Computed values

formula; space group; system; measured; method; remark; result
orthorhombic LiN; #71; -; -; r2SCAN; "without scattering by electrons; metallic, and in good metals electrons carry most of the heat; the lattice part leaves out scattering by electrons, so may be too high"; "electronic contribution to the thermal conductivity at 300 K (Wiedemann–Franz law) 33.00 W/mK; lattice contribution to the thermal conductivity along a at 300 K (Boltzmann transport, r2SCAN functional) 12.61 W/mK; BTE-calculated b-direction phonon thermal conductivity κph at 300 K in r2SCAN 12.31 W/mK; lattice thermal conductivity along the c axis at 300 K (BTE, r2SCAN) 8.51 W/mK; isotopically pure average lattice thermal conductivity at 300 K (r2SCAN, BTE) 11.38 W/mK; largest eigenvalue of κ_lat (r2SCAN, phonon BTE, T = 300 K) 12.61 W/mK"
monoclinic AlTaO4; #12; -; -; strained cells' levels (r²SCAN, without spin-orbit coupling); -; hole deformation potential 1.7 eV
monoclinic Pr3Mg7In4; #12; -; -; r²SCAN+rVV10; -; "density 4.90 g/cc; formation energy ΔEcp relative to the most competing phases 12 meV atom⁻¹; DOS at EF 0.38 per eV per atom"
rhombohedral ordered CdTe0.5Se0.5; #160; -; -; derived from AMSET without the carriers' screening of phonons (r²SCAN's bands fitted to HSE06's, with spin-orbit coupling), and from the phonons' Boltzmann equation (r²SCAN); -; maximum n-type thermoelectric figure of merit at 600 K (κL scaled from 300 K) 0.122
Rb3In2Bi3; Cmcm; -; -; r²SCAN+rVV10; -; "hyperbolic bandwidth 0.00 eV; CIELAB chroma C*ab 3; lightness index L* 70; a* 2; b* -2; total solar absorptance of a smooth, flat surface 62 %"
pseudocubic Si3P4; #215; -; -; r2SCAN; -; "density 2.63 g/cc; formation energy ΔEcp relative to the most competing phases 31 meV atom⁻¹; E_coh per atom 4.08 eV atom⁻¹"
tetragonal CaWO4; -; -; thermal conductivity 4.6 W/(m K) (single crystal); r2SCAN; -; "lattice contribution to the thermal conductivity along a at 300 K (Boltzmann transport, r2SCAN functional) 2.92 W/mK; BTE-calculated b-direction phonon thermal conductivity κph at 300 K in r2SCAN 2.92 W/mK; lattice thermal conductivity along the c axis at 300 K (BTE, r2SCAN) 2.66 W/mK; Λ at κ_cum/κL = 0.5 (r2SCAN phonon BTE, 300 K) 11.4 nm; isotopically pure average lattice thermal conductivity at 300 K (r2SCAN, BTE) 2.84 W/mK; 4-phonon to total scattering rate ratio for heat-carrying modes (phonon BTE, r2SCAN, 300 K) 5.1 %"
orthorhombic Zr3Se4; #65; -; -; r2SCAN; -; "density 6.24 g/cc; formation energy ΔEcp relative to the most competing phases 89 meV atom⁻¹; E_coh per atom 5.37 eV atom⁻¹; DOS at EF 0.56 per eV per atom"
stannite Cu2ZnGeSe4; -; -; -; r2SCAN; -; bulk modulus 68 GPa
o-Zr3N4; -; -; -; HSE06 with spin-orbit coupling; -; "difference between the direct and fundamental band gaps (HSE06+SOC) 0.02 eV; HSE06 band gap reduction due to spin-orbit coupling 0.00 eV"
tetragonal BaZnSbF; #129; -; -; HSE06 with spin-orbit coupling; -; "HSE06+SOC band gap 0.00 eV; E_inv (HSE06, negative for inverted bands) 0.42 eV"
cubic ordered ZnSe0.75S0.25; #215; -; -; r²SCAN+rVV10; -; mean atomic volume 21.6 Å3/atom
BaSrMo2O6; P4/mmm; (201) surface; -; r2SCAN; -; surface energy per unit area 1.38 J/m^2
chalcopyrite CuInS2; -; (110) surface; CuInS2 (I-42d): ionisation energy 5.05 eV; r2SCAN; -; valence band maximum below the vacuum level 5.19 eV
tetragonal ordered Mg0.4Cd0.6Se; #119; -; -; r2SCAN; -; largest eigenvalue of κ_lat (r2SCAN, phonon BTE, T = 300 K) 6.02 W/mK
tetragonal SrAgTeF; #129; -; -; r²SCAN+rVV10; -; "shear elastic modulus 25 GPa; modulus of elasticity in tension 64 GPa"